Simulation summary

With LDA+SOC, we obtain for an isolated sheet of MoReS₄ (biaxial in-plane strain ε = -1.6%) (remark: doubtful: the average over energy may be far from the value at the Fermi level itself, and can even change the other way) an electronic DOS in a window of about ±0.2 eV centered on the Fermi energy of 0.483 states/eV per atom.
Calculations on HfTi₃Si₄ in Pm, monoclinic ((001) plane strained biaxially by +1.5%) with r2SCAN yield an electronic DOS in a window of about ±0.2 eV centered on the Fermi energy of 0.277 states/eV per atom, a strain energy Es of 5.854 meV atom⁻¹ and a direction-averaged in-plane stress σip (positive for tension) of 4.270 GPa.
With LDA, we obtain for 1T-TiTe₂ ((0001) plane strained biaxially by -2.4%) an electronic DOS in a window of about ±0.2 eV centered on the Fermi energy of 0.495 states/eV per atom, a Fermi-surface average of vF of 4.879 10⁵ m/s, a strain energy Es of 11.51 meV atom⁻¹ and a direction-averaged in-plane stress σip (positive for tension) of -2.831 GPa.
With LDA, we obtain for GePb₆C in Pm, monoclinic an electronic DOS in a window of about ±0.2 eV centered on the Fermi energy of 0.417 states/eV per atom.
With PBEsol, we obtain for Ti₄Fe₂O in C2/m, monoclinic (remark: doubtful) an electronic DOS in a window of about ±0.2 eV centered on the Fermi energy of 0.931 states/eV per atom.
Calculations on VNbSe₄ in P-6m2, hexagonal ((0001) plane strained biaxially by -0.8%) with LDA yield an electronic DOS in a window of about ±0.2 eV centered on the Fermi energy of 0.781 states/eV per atom, a spin polarisation near the Fermi level of -14.25 % and a max. atomic spin moment ms of 0.684 μB.
Calculations on TiBiI in P3m1, trigonal (at 1 gigapascals) with rVV10 yield an electronic DOS in a window of about ±0.2 eV centered on the Fermi energy of 1.415 states/eV per atom and a Fermi-surface average of vF of 1.409 10⁵ m/s.
With PBE, we obtain for Ti4Al3Ru in Im-3m an electronic DOS in a window of about ±0.2 eV centered on the Fermi energy of 1.323 states/eV per atom and a max. atomic spin moment ms of 0.000 μB.
With PBEsol, we obtain for TiMg in R-3m, rhombohedral an electronic DOS in a window of about ±0.2 eV centered on the Fermi energy of 0.763 states/eV per atom.
With PBEsol, we obtain for PdPtNi₂ in P4mm, tetragonal an electronic DOS in a window of about ±0.2 eV centered on the Fermi energy of 1.478 states/eV per atom, a Fermi-surface average of vF of 2.608 10⁵ m/s, a spin polarisation near the Fermi level of -59.11 % and a max. atomic spin moment ms of 0.815 μB.
Calculations on SrFeNO₂ in P4/mmm, tetragonal ((001) plane strained biaxially by +2%) with PBE yield an electronic DOS in a window of about ±0.2 eV centered on the Fermi energy of 0.474 states/eV per atom, a spin polarisation near the Fermi level of -18.16 %, a max. atomic spin moment ms of 2.028 μB, a strain energy Es of 7.219 meV atom⁻¹ and a direction-averaged in-plane stress σip (positive for tension) of 4.857 GPa.
Calculations on NaBi2 in Fd-3m with PBE+D3 (remark: doubtful) yield an electronic DOS in a window of about ±0.2 eV centered on the Fermi energy of 0.643 states/eV per atom.
Calculations on RuFe₂Ni in P4/mmm, tetragonal (uniaxially strained by +3% along [001]) with PBE yield an electronic DOS in a window of about ±0.2 eV centered on the Fermi energy of 1.463 states/eV per atom, a Fermi-surface average of vF of 2.016 10⁵ m/s, a spin polarisation near the Fermi level of -18.22 % and a max. atomic spin moment ms of 2.383 μB.
Calculations on Ta₃TiC₄ in C2/m, monoclinic with PBE yield an electronic DOS in a window of about ±0.2 eV centered on the Fermi energy of 0.308 states/eV per atom.
Calculations on HfZrTaNb2N5 in Imm2 (+2.4% shear strain between [001] and [100]) with PBE yield an electronic DOS in a window of about ±0.2 eV centered on the Fermi energy of 0.388 states/eV per atom, a strain energy Es of 4.029 meV atom⁻¹ and a τ_shear of 4.877 GPa.
Calculations on Sc₂YN₃ in P-3m1, trigonal with LDA (VWN) yield an electronic DOS in a window of about ±0.2 eV centered on the Fermi energy of 0.030 states/eV per atom.